Simulation summary

[r2SCAN+U+rVV10] Cs2KVBr6 [#225]: magnetization = 0.066 T
[r²SCAN] Nb7Co6 μ phase: shortest Co–Co bond length = 2.42 Å, shortest Nb–Co bond length = 2.53 Å, shortest Nb–Nb bond length = 2.59 Å
[r2SCAN+rVV10] Ag2Te2S [C2/m]: worst-axis ρ0λ = 37.4 ×10⁻¹⁶ Ω m²
[r²SCAN] Nb2VAuN [#123]: density of states at the Fermi energy = 0.83 per eV per atom